Calculated properties

When the reactant complex (RC) for Ga(C2H5)3 + CH3C(O)OH → Ga(CH3C(O)O)(C2H5)2 + C2H6 (protolysis, gas phase) (singlet) is calculated with PW6B95-D3(BJ)//ωB97X-D3(BJ) (remark: not checked against measurements), the enthalpy at 298 K relative to the separated reactants is -52.5 kJ/mol.
When vacancy-mediated migration of Os in titanium (space group #194) (on Ti's site, paired with a vacancy of Ti) is calculated with DFT (r2SCAN), the magnetic moment of Os (in the lowest state) is 0 μB, the relaxation volume (in the lowest state) is -13.0 Å³ and the shortest Os-Ti distance (in the lowest state) is 2.62 Å.